Relaxed structures from a DFT study of gaseous Cr(CO)5(PF3); name: pentacarbonyl(trifluorophosphine)chromium

They can include metastable forms and fragments. An ion may have rearranged or come apart. Learned potentials proposed many of the starting structures.

The neutral form of Cr(CO)5(PF3) (5 C, 1 Cr, 3 F, 5 O and 1 P atoms, singlet), relaxed in ωB97X-D3(BJ):
15
pbc="F F F"
Cr 0.376 0.026 -0.16
C -0.446 0.106 -1.873
O -0.938 0.155 -2.901
C 2.09 0.153 -0.979
O 3.115 0.231 -1.473
C 0.298 1.924 -0.029
O 0.252 3.061 0.046
C 1.197 -0.056 1.559
O 1.686 -0.106 2.588
C 0.457 -1.873 -0.283
O 0.506 -3.01 -0.353
F -2.651 1.032 0.478
P -1.617 -0.116 0.736
F -2.542 -1.32 0.353
F -1.784 -0.206 2.29

The cation of Cr(CO)5(PF3) (5 C, 1 Cr, 3 F, 5 O and 1 P atoms, charge +1, doublet), relaxed in ωB97X-D3(BJ):
15
pbc="F F F"
Cr -0.288 0.268 0.147
C -0.461 1.043 -1.67
O -0.548 1.487 -2.703
C -1.57 1.555 0.957
O -2.287 2.286 1.426
C -0.097 -0.512 1.96
O -0.001 -0.956 2.992
C -1.678 -1.115 -0.164
O -2.461 -1.908 -0.332
C 1.115 1.636 0.462
O 1.903 2.423 0.634
F 1.748 -0.974 -2.174
P 1.232 -1.215 -0.74
F 0.831 -2.702 -0.834
F 2.562 -1.316 0.04

The anion of Cr(CO)5(PF3) (5 C, 1 Cr, 3 F, 5 O and 1 P atoms, charge -1, doublet), relaxed in ωB97X-D3(BJ):
15
pbc="F F F"
Cr -0.43 0.103 -0.133
C 0.071 1.65 0.825
O 0.369 2.595 1.405
C -0.803 -1.514 -1.033
O -1.046 -2.494 -1.582
C -1.957 0.911 -0.789
O -2.909 1.423 -1.203
C 0.598 0.682 -1.606
O 1.217 1.038 -2.505
C -1.331 -0.544 1.395
O -1.894 -0.936 2.317
F 2.822 0.154 0.549
P 1.57 -0.858 0.68
F 2.188 -1.704 -0.671
F 1.536 -0.506 2.352
